Simulation summary

According to r²SCAN+rVV10//rev-vdW-DF2, the Ru(CH2CHCH2)(CH2CCH2) adsorbate on Ru(0001) (remark: the same calculation in rev-vdW-DF2 missed its lab check) has an E_f [reference phases: Ru(s), CH4(g), H2(g)] of 5.26 eV.